First-principles data

compound  symmetry  theory  remark  bulk over shear modulus  longitudinal sound speed [km/s]  transverse sound speed [km/s]  mean sound speed [km/s]  Debye temperature [K]  minimum lattice thermal conductivity [W/(m K)]
orthorhombic Pd3Au5  Cmmm, orthorhombic  r2SCAN meta-GGA  metallic, and in good metals electrons carry most of the heat  4.99  3.57  1.42  1.61  188  0.55
cubic Hg2Zn2OF6  Fd-3m, cubic  r2SCAN meta-GGA  -  3.86  4.45  1.95  2.21  280  0.85
tetragonal CoPd4Al5  P4/mmm, tetragonal  r2SCAN meta-GGA  metallic, and in good metals electrons carry most of the heat  2.42  5.96  3.08  3.44  429  1.2
monoclinic SiH3I  P21/c, monoclinic  r2SCAN+rVV10  -  2.00  2.18  1.19  1.33  149  0.36